DFT results

Task: estimate the LAK on r2SCAN geometries result for a Ga atom (bonded to 4 O; 1.63 Å from the defect) at an O vacancy (charge 0; the missing O was bonded to 2 Ga and 1 Zn; nearest metals Ga at 1.6 Å, Zn at 1.6 Å, Ga at 1.7 Å, Zn at 3.1 Å and In at 3.3 Å) in InGaZnO4 in the amorphous state (remark: such values missed their lab check; a learned potential made the glass).
Answer: ⁷¹Ga quadrupole coupling constant (C_Q) 7.6 MHz

Task: estimate the HSE06 on r2SCAN geometries result for a Ga atom (bonded to 5 O; 3.71 Å from the defect) at an O vacancy holding one H (charge -1; as H on metal; the missing O was bonded to 4 Ga; nearest metals Ga at 1.2 Å, Ga at 1.5 Å, Ga at 3.2 Å, Ga at 3.4 Å and Ga at 3.4 Å) in Ga2O3 in the amorphous state (remark: such values missed their lab check; a learned potential made the glass; metals trap two of the electrons, and in HSE06 such forms are almost never as stable as charge +1).
Answer: ⁷¹Ga quadrupole coupling constant (C_Q) 7.4 MHz

Q: What does HSE06 on r2SCAN geometries give for a Ga atom (bonded to 4 O at 1.81 to 1.92 Å) in amorphous In-Ga-Zn-O (In:Ga:Zn = 2:2:1) (pristine structure from quench run 2) (remark: such values missed their lab check; a learned potential made the glass)?
A: The ⁷¹Ga quadrupole coupling constant (C_Q) is 16.2 MHz.